DFT results

bare Mo(110), surface Mo atom (bonded to 10 Mo, and to N of the adsorbate; 0.1 Å above the adsorbate-free surface's top heavy atom; one of 3 alike) beside the adsorbed product of the step Hf(NMe2)4 → Hf(NMe2)3* + NMe2*, coverage 0.89 per nm² by RPBE ΔSCF on r2SCAN+rVV10 geometries (remark: its lab check passed, but had no case like this; the product may have lower forms) -> E$_{B}$(Mo 3d5/2) (E$_{F}$ = 0, calibrated to one experimental line) 227.73 eV, ΔBE(Mo 3d5/2) vs. the substrate peak -0.17 eV